[r2SCAN+rVV10] CF4 adsorbed on single-layer WSe2 without a substrate, adsorbed as the whole molecule, 0.66 per square nanometre: minimum nonbonded F(ads)···Se(surf) distance = 3.50 Å, largest adsorption-induced change in C-F bond length = -0.001 Å